Calculated properties

Al$_4$InPAs$_4$ in R3m, No. 160, uniaxial strain ε = +1.5% along [0001] by AM05 -> calculated smallest direct gap 0.951 eV
YCuOTe in P4/nmm by LDA+U -> calculated smallest direct gap 1.931 eV
MgZnSe$_2$ (magnesium zinc selenide) in R-3m, No. 166, (10-10) plane strained biaxially by -3.6%, remaining dimensions unchanged by ωB97X -> calculated smallest direct gap 5.905 eV
HfSSe in P3m1, No. 156, +1% isotropic strain within the (0001) plane by HSE12s -> calculated smallest direct gap 1.955 eV
CsZnP (cesium zinc phosphide) in P-6m2, No. 187 by HSE06 -> calculated smallest direct gap 1.443 eV
SrN6 in Fddd, at 2.5 GPa by AM05 -> calculated smallest direct gap 3.581 eV
stannite CdCu$_2$SiTe$_4$ in I-42m, No. 121, (110) plane strained biaxially by +3%, remaining dimensions unchanged by mBEEF -> calculated smallest direct gap 0.487 eV
Ga$_2$MgSiN$_4$ in I-42m, No. 121, +1.5% isotropic strain within the (001) plane by GW (G0W0 from r²SCAN) -> calculated smallest direct gap 4.535 eV
CdCu$_2$SiSe$_2$Te$_2$ in C2, No. 5 by evGW0@r²SCAN -> calculated smallest direct gap 0.918 eV
hafnium disulphide (HfS$_2$) in I4/m, No. 87, cell parameters taken from TiS$_2$ by BEEF-vdW -> calculated smallest direct gap 0.807 eV
CdHgZn$_2$S$_4$ (cadmium mercury zinc sulfide) in I-4, No. 82 by r²SCAN0 -> calculated smallest direct gap 2.962 eV
AlBN$_2$ in Pmc2$_1$, No. 26, (001) plane strained biaxially by +1%, remaining dimensions unchanged by GLLB-SC -> calculated smallest direct gap 6.816 eV